First-principles data

Calculations on ordered Zr0.25Ti0.75O2 (space group Cm, monoclinic) (+0.8% biaxial strain parallel to (100)) with DFT (PBE) yield a calculated band gap of 2.79 eV.
Calculations on TiSiC2 (space group P6_3mc, hexagonal) (-2% biaxial strain parallel to (0001)) with hybrid DFT (HSE06) yield a calculated band gap of 1.58 eV.
Calculations on TaNi3Cu3Ga (space group Pmmm) (at 4 GPa) with revTPSS yield a calculated band gap of 0.00 eV.
Calculations on PtZnO2 (space group P4/nmm, tetragonal) (-1.5% biaxial strain parallel to (001)) with HSE06@PBE yield a calculated band gap of 2.31 eV.
Calculations on Al2NP (space group P-6m2, hexagonal) with hybrid DFT (HSE06) yield a calculated band gap of 1.18 eV.
With HSE06@PBE, we obtain for ordered Sn0.2Si0.8C (space group Imm2, orthorhombic) (+1% equibiaxial strain in (001), other strain components zero) a calculated band gap of 1.82 eV.
Calculations on HfSSe (space group P-3m1) (P-3m1 order with 12% unlike pairs) with WC yield a calculated band gap of 0.26 eV.
With HSE06@PBE, we obtain for mullite-type Bi2Al4O9 (+2.25% [001]/[010] shear strain) a calculated band gap of 3.98 eV.
Calculations on CaMgRb2F6 (space group Fm-3m, cubic) (-1% [001] uniaxial strain) with HSE06@PBE yield a calculated band gap of 8.95 eV.
Calculations on AgNa4Cl5 (space group Immm) (-4.5% biaxial strain in the (001) plane) with PBE0@PBE yield a calculated band gap of 4.91 eV.
Calculations on HfPt2SeTe5 (space group P3m1, trigonal) with PBE+D3(BJ) yield a calculated band gap of 0.00 eV.
Calculations on ZrTi2 (space group I4/mmm, tetragonal) with DFT (PBE) yield a calculated band gap of 0.00 eV.